Computed values

The point defect Au_Rh (next to 9 Rh and 3 Ru) in hexagonal Ru₇Rh₅ (P-6m2, no. 187) (20% Au-doped) was studied in DFT-PBEsol, where its D(E) averaged from about 0.4 eV below to about 0.4 eV above EF equals 1.004 states/eV per atom.

Within rVV10, Mo substituting for Bi (site 2 of 3) in Bi3Te2Se (P-3m1) (1 in 18) is found to have a total magnetization of the cell of 3 μB and a maximum atom-resolved spin moment of 2.250 μB.

orthorhombic WRhPt (Imm2, no. 44) was studied in r²SCAN+SOC (remark: doubtful: it includes the strain energy of another functional's geometry), where its formation energy from the elements equals -0.29 eV/atom.

The point defect Bi_Sb (3-fold site) in trigonal YSb₄Te₇ (P-3m1, no. 164) (1-in-12 replacement) was studied in PET-OMat-S (machine-learned potential) (remark: doubtful: it includes the strain energy of another functional's geometry), where its energy of substitution equals -0.24 eV.

The point defect Va_N× in trigonal Ac₂NOCl (P3m1, no. 156) (30 atoms/cell) was studied in GAM, where its total magnetization of the cell equals 1 μB and its maximum atom-resolved spin moment equals 0.051 μB.

trigonal Pd₆S (P-31c, no. 163) was studied in r²SCAN+SOC, where its D(E) averaged from about 0.4 eV below to about 0.4 eV above EF equals 0.589 states/eV per atom.

Within HSEsol, a (100)-oriented surface of orthorhombic Sr₃AsSb (Pmmn, no. 59) (4.7 Å thick layer) is found to have a computed electronic band gap of 0.49 eV.

Rb2H2Te (C2/c) was studied in DFT-PBEsol, where its computed electronic band gap equals 3.05 eV.